DFT results

| Crystal | System | Functional | Remark | Lowest principal value of the elastic dipole difference, saddle point minus orientation-averaged ground state (positive = expansive) [eV] | Middle principal value of the elastic dipole difference between the transition state and the orientational average of the ground state, positive for expansion [eV] | ΔP_max, largest principal elastic dipole of the transition state after subtracting the orientation-averaged ground-state dipole (positive for dilatation of the crystal) [eV] |
|---|---|---|---|---|---|---|
| quartz-type GeO2 | migration of the Al interstitial, path: the lowest for long-range travel along one line, charge +3 | r2SCAN | a rival form or path lies close; not checked against measurements | -4.4 | 0.5 | 1.4 |